Crystal, Space group, Functional, Average QTAIM atomic volume of Ba [Å^3], Average QTAIM atomic volume of Cu [Å^3], Average QTAIM atomic volume of Ga [Å^3]
Ba2CuGa, P21/m, DFT (r2SCAN), 33.7, 28.9, 35.3